According to HSE06@PBE, a sheet of BiAs2SbSe3Te3 (remark: doubtful) has an ionization energy of 5.42 eV.
According to PBEsol, an atomically thin sheet of Mn2AsPS6 (+1.5% biaxial strain in its plane) (remark: doubtful) has an ionization energy of 4.93 eV.
At the WC level, an atomically thin sheet of MoS2 (molybdenum(IV) sulfide) (+1.5% uniaxial strain in its plane, at right angles to a shortest lattice vector) shows an ionization energy of 5.96 eV.
At the HSE06@PBE level, a sheet of In2Sb2STe5 (on the lattice of Bi2Sb2STe5) (remark: doubtful) shows an ionization energy of 5.73 eV.
At the HSE03 level, an atomically thin sheet of WSSe (+1% biaxial strain in its plane) (remark: doubtful) shows an ionization energy of 5.38 eV.
At the HSE06@PBE level, a sheet of Hf2S3Se shows an ionization energy of 6.54 eV.
According to HSE06, an atomically thin sheet of Hf2ZrS5Se has an ionization energy of 6.68 eV.
According to r2SCAN, an atomically thin sheet of ZnSnCl6 (on the lattice of ZnGeCl6) has an ionization energy of 8.15 eV.
At the r2SCAN level, an atomically thin sheet of MoSSe (+1.5% biaxial strain in its plane) shows an ionization energy of 5.75 eV.
According to LDA, a sheet of Ge2SSe has an ionization energy of 4.47 eV.
At the HSE06@PBE level, an atomically thin sheet of PbO (lead monoxide) (-1% biaxial strain in its plane) shows an ionization energy of 5.43 eV.
According to HSE06@PBE, an atomically thin sheet of Sn2NBr (+0.8% uniaxial strain in its plane, at right angles to a shortest lattice vector) has an ionization energy of 5.68 eV.